## monoclinic ordered GaP0.25As0.75 (#7)
PBEsol results
minimum distance from As to its nearest neighbors: 2.429 angstrom
maximum first-shell As–neighbour separation r_max: 2.463 angstrom